Calculated properties

formula	space group	system	theory	remark	result
Sc₂TlInSe₄	P2/m, monoclinic	-	LDA	doubtful: it includes the strain energy of another functional's geometry	energy of mixing from ScInSe2 and ScTlSe2 in the R-3m structure 0.567 meV/atom
V₃GaC	Cmcm, orthorhombic	(110)-oriented surface, slab thickness = 8.5 Å	HSE12	-	calculated band gap 0.00 eV
CaMgNi2In4	Amm2	(010) surface, 4.2 Å film	N12	-	density of states within about 0.2 eV of the Fermi level 0.614 states/eV per atom
MoReS4	Cm	sheet, 2 layers	vdW-DF2	doubtful	ionization energy 5.02 eV
In3GaN4	Cm	neutral Ga interstitial, 32-atom cell	r²SCAN	-	largest shift of a host atom 0.633 Å
RuSn2	I4/mcm	Bi substituting for Ru, 25% Bi	r²SCAN	-	density of states within about 0.4 eV of the Fermi level 0.429 states/eV per atom
ordered PtS₀.₄Se₁.₂Te₀.₄	Cm, monoclinic	V_Pt× (next to 2 S, 3 Se and 1 Te), 30-atom supercell, elemental reference states	rVV10	-	formation energy 2.15 eV
Cu2HgGeSTe3	Cm	-	SCAN+rVV10	-	density of states within about 0.2 eV of the Fermi level 0.064 states/eV per atom